Computed values

Compound & System & Theory & Remark & Lowest resonant phonon-scattering frequency (sharp or broad, from the scattering phase shifts) [THz] \\
\hline
4H-SiC & B$_\text{i}$ defect, 4H phase, in the +3 charge state & r2SCAN + T-matrix & not checked against measurements; the defect's scattering is probably a little low; a charged defect's resonance can depend on the cell's size & 10 \\